Simulation summary

Within HSE06, a hydrogen–silicon defect pair (H_i–Si_Y) in cubic Y2O3 (space group Ia-3) (charge +1, spin 1/2, on the Y site with 6 O at a mean 2.28 Å, about C1 symmetry, nucleus: Y with 6 O at 2.22 to 2.34 Å, 3.57 Å from the atom with the most spin) (remark: this charge is never the stable one; the isotropic part lacks core polarization) is found to have a ⁸⁹Y principal hyperfine coupling constant (smallest in magnitude) of -7.24 MHz, an yttrium-89 principal hyperfine coupling of intermediate magnitude of -7.27 MHz and a ⁸⁹Y principal hyperfine coupling constant (largest in magnitude) of -9.14 MHz.